Computed values

At the B3LYP-D4/C-PCM with 12 explicit outer waters level, aqueous [Ta(O2)(OH)4(H2O)]⁻ (pentagonal bipyramidal, singlet, ligand bound by 2 O; ligand, in any protonation state: peroxide) shows an average distance between Ta and the ligand's coordinating O of 2.005 angstrom, a Ta–O(H) bond length (avg.) of 2.027 angstrom, an average Ta–OH₂ bond length of 2.252 angstrom, a H-bond count with outer waters (solute as donor) of 5 and a count of accepted hydrogen bonds from outer-sphere water of 7.